Within HSE06, an O vacancy in the interfacial region of orthorhombic Hf0.5Zr0.5O2(100) on amorphous SiO2 (at a depth of 4.6 Å in amorphous SiO2 from interface 2, 2-fold coordinated by Si) (remark: one site in one model; a metastable level; this method missed its lab check) is found to have a thermodynamic transition level (+1/0) with respect to the valence band maximum of orthorhombic Hf0.5Zr0.5O2 of 0.71 eV, a transition level below conduction band of orthorhombic Hf0.5Zr0.5O2 (+1/0) of 4.86 eV, an Et − Ev (+1/0), a-SiO2 of 1.27 eV and an Ec − E(+1/0), amorphous SiO2 of 6.20 eV.